DFT results

Formula & Symmetry & Case & Theory & Remark & Result \\
\hline
Sc$_6$Co$_8$Ir$_8$Si$_7$ (scandium cobalt iridium silicide) & Fm$\bar{3}$m & - & r²SCAN & - & shear modulus 100 GPa; modulus of elasticity 256 GPa \\
intermetallic NiPd$_2$Au & P4/mmm & double counting: fixed, kelvin: 600 & PBEsol+DMFT at 600 K with a fixed double counting & - & minimum of the magnetic-ion character at the VBM and at the CBM (DMFT, 0 if gapless or if the gap is set by a wide band) 0.00 % \\
Au3VO4 & P-3m1 & - & r²SCAN & - & volume 18.1 A^3/atom \\
MgBeB$_4$C$_4$ & Cm & (010) facet & r2SCAN+rVV10 & - & surface energy per unit area 2.52 J/m² \\
Zr5GaBi & P-6 & - & r²SCAN & - & magnetic moment 0.00 Bohr magnetons per atom \\
AuVCl6 & R-3 & - & r2SCAN+U+rVV10 & - & density 3.73 g/cm^3; energy relative to competing phases 34 meV per atom \\
FLiBe (Li$_2$BeF$_4$) & Fd$\bar{3}$m & - & HSE06 & - & computed E$_g$^dir 11.64 eV \\
Sr$_8$Co$_3$MnGa$_4$As$_4$O$_{12}$ & P$\bar{4}$2m & - & r²SCAN & the magnetic order is undecided & highest magnetic moment on any atom 3.27 μ_B; magnetisation μ$_{0M}$ 0.05 T; absolute DOS spin polarization at E$_F$ 29 % \\
Ga$_2$MoO$_5$ (gallium molybdenum oxide) & C2/m & - & r²SCAN & - & density 5.52 g/cm^3; energy relative to competing phases 55 meV per atom; E$_{coh}$ 5.23 eV per atom \\
Cu₂MgSiTe₄ & C2 & - & r2SCAN+rVV10 & - & density 5.23 g/cm^3; energy relative to competing phases 42 meV per atom; E$_{coh}$ 3.41 eV per atom; density of states at the Fermi level 0.07 per eV per atom \\
Lu4FeCo3C4 & Pmmm & - & PBEsol & - & volume 13.8 A^3/atom \\
Hf$_6$AlP$_2$ (hafnium aluminum phosphide) & P$\bar{6}$2m & - & r2SCAN+rVV10 & - & density 11.61 g/cm^3; energy relative to competing phases 43 meV per atom; E$_{coh}$ 6.49 eV per atom; density of states at the Fermi level 0.24 per eV per atom \\